Calculated properties

ordered InGa$_{0.5}$Al$_{0.5}$S$_3$ [P-6m2, hexagonal] by SevenNet-0 (machine-learned potential) → Voigt–Reuss–Hill shear modulus 19.61 GPa, modulus of elasticity (Hill average) 53.90 GPa, elastic stiffness constant C$_{11}$ 92.55 GPa, elastic stiffness constant C$_{12}$ 71.64 GPa, elastic stiffness constant C$_{13}$ 52.12 GPa, elastic stiffness constant C$_{33}$ 108.0 GPa